Computed values

Formula	Symmetry	System	Theory	Volume [Å³/atom]
hexagonal InAl11O17	No. 194	(10-10)-plane biaxial strain: +1%	PET-OMat-S (machine-learned potential)	11.2
tetragonal Fe3Ni2	No. 139	-	PET-OMat-S (machine-learned potential)	11.4